First-principles data

When an excess La atom in non-crystalline SrTiO3 (charge +3, mean over cells' lowest sites) is calculated with r²SCAN (remark: a learned potential made the glass), the atoms-in-molecules (AIM) charge on La is 2.19 e and the total magnetic moment is 0.0 Bohr magnetons.
We ran r2SCAN ΔSCF on r2SCAN+rVV10 geometries on a Cl atom (in Cl2HSi; bonded to Si, and to Al of the surface) of reacted SiHCl3 (split into Cl2HSi (on Al and N) and Cl (on Al)) on bare AlN(10-10) (coverage 1.08 per nm²) (remark: not checked against measurements; other products may be lower) and found that its Cl 2p3/2 BE shift (reference: Cl attached to Si in SiHCl3 vapor) is -1.34 eV, its initial-state contribution to the Cl 2p3/2 core-level shift relative to Cl bonded to Si in gas-phase SiHCl3 is 0.24 eV and its Cl 2p3/2 BE shift due to final-state effects, referenced to Cl bound to Si in SiHCl3 vapor is -1.58 eV.